| compound | symmetry | system | method | remark | ΔE_sub [eV] |
|---|---|---|---|---|---|
| MgCd2Hg4Te7 | P1 | Al substituting for Hg (site 2 of 4), 1 in 8 | DFT (PBEsol) | doubtful | -0.04 |
| CuSn2S4 | I41/amd | Cd substituting for Cu, 1 in 4 | PET-MAD-S 1.6 (machine-learned potential) | - | 0.16 |
| In5Ga3Te2Se6 | P1 | Cd substituting for In (site 1 of 5), 1 in 10 | HSE06+D3(BJ) | doubtful: it includes the strain energy of another functional's geometry | 0.96 |
| ordered ZrSb0.5P0.5 | P6_3/mmc, No. 194 | Hf_Zr defect, site fraction 1/16 | HSE06 hybrid DFT | doubtful: it includes the strain energy of another functional's geometry | 0.37 |
| CuNiRu | P3m1, No. 156 | Ag_Ru defect, site fraction 1/9 | SevenNet-l3i5 (machine-learned potential) | - | 1.17 |
| NbLiO3 | Pm, No. 6 | F_O defect (2-fold site), site fraction 1/18 | AM05 | doubtful: it includes the strain energy of another functional's geometry | -0.72 |
| Pd3Ge4 | R-3m, No. 166 | Co_Pd defect (next to 7 Ge and 1 Pd), site fraction 1/12 | r2SCAN meta-GGA | - | 0.46 |
| In3S4 | I4_1/amd, No. 141 | Sn_In defect (6-fold site), site fraction 1/12 | DFT (PBEsol) | - | 0.18 |
| ordered In0.625Ga0.375Se | Pm, No. 6 | Sb_Se defect (site 8 of 8), site fraction 1/16 | PET-OMAD-S+D3(BJ) (machine-learned potential) | - | 1.83 |
| V2Ir3Zn | P4/mmm | Cu substituting for Zn, 1 in 4 | DFT (PBEsol) | - | 0.70 |
| Cu2Ba2SSe2 | C2/m, No. 12 | Pb_Cu defect, site fraction 1/8 | PET-OMat-S (machine-learned potential) | - | 0.70 |
| ordered PtS0.2SeTe0.8 | P3m1, No. 156 | Br_Se defect (site 2 of 5), site fraction 1/15 | HSE06+D3(BJ) | - | 0.77 |
| Ca2Rh3Ni | R-3m | Mn substituting for Ni, 1 in 4 | BEEF-vdW | doubtful: it includes the strain energy of another functional's geometry | 0.04 |
| AgZnPS4 | I-4 | Si substituting for P, 1 in 5 | r2SCAN meta-GGA | - | -0.43 |
| SiBiSe3 | R-3, No. 148 | In_Si defect, site fraction 1/6 | SCAN+rVV10 | doubtful: it includes the strain energy of another functional's geometry | 0.77 |
| fcc Pd | - | Pt_Pd defect, site fraction 1/27 | r2SCAN meta-GGA | - | -0.12 |
| Sc5As4S | I4/m, No. 87 | Sb_As defect, site fraction 1/16 | mBEEF | doubtful: it includes the strain energy of another functional's geometry | 1.34 |
| Al2TaHf3C2 | P3m1, No. 156 | Y_Hf defect (site 2 of 3), site fraction 1/12 | DFT (PBEsol) | - | 1.37 |
| Ca5Ga2N4 | P21/c | Sc substituting for Ca (site 3 of 3), 1 in 20 | HSE06 hybrid DFT | doubtful: it includes the strain energy of another functional's geometry | -2.17 |
| Al6Rh2CoRu3 | Cmmm, No. 65 | Pt_Co defect, site fraction 1/4 | HSE06 hybrid DFT | - | -2.13 |
| Sn3TiSSe7 | Pm, No. 6 | Sb_Se defect (site 3 of 7), site fraction 1/14 | PET-OMat-S+D3(BJ) (machine-learned potential) | doubtful: a label or description may not fit the structure that was computed | 0.94 |
| Sn2Au | C2/c, No. 15 | Bi_Sn defect, site fraction 1/16 | r2SCAN+D3(BJ)-ATM | - | 0.21 |
| In5Ga2AlN8 | P3m1 | As substituting for N (site 2 of 8), 1 in 24 | DFT (PBEsol) | - | 1.79 |
| GeCu2O4 | C2/c, No. 15 | Sn_Ge defect, site fraction 1/4 | r2SCAN meta-GGA | - | 0.73 |
| RbAgO2 | C2/c | Se substituting for O, 1 in 16 | rev-vdW-DF2 | doubtful: it includes the strain energy of another functional's geometry | 1.35 |
| Cu2CaSb2O4Se2 | C2/m, No. 12 | Ge_Sb defect, site fraction 1/8 | r2SCAN+D3(BJ) | - | 0.64 |
| CrMo2S2Se4 | P3m1, No. 156 | As_Se defect (site 2 of 4), site fraction 1/16 | rVV10 | doubtful | 1.30 |
| Ge6Si3C | I-4m2, No. 119 | Sn_C defect, site fraction 1/5 | GAM | doubtful: it includes the strain energy of another functional's geometry | -3.06 |
| auricupride (Cu3Au) | - | Ni_Cu defect, site fraction 1/24 | r2SCAN+rVV10 | - | 0.15 |
| TaNb2Fe8Al | P3m1 | Co substituting for Fe (site 2 of 4), 1 in 24 | r2SCAN meta-GGA | - | -0.15 |
| NiPdGe | P4/nmm, No. 129 | Bi_Pd defect, site fraction 1/8 | DFT-LDA | doubtful: it includes the strain energy of another functional's geometry | 3.84 |
| Al2GaCr | I4/mmm, No. 139 | Co_Cr defect, site fraction 1/8 | r2SCAN meta-GGA | - | 0.38 |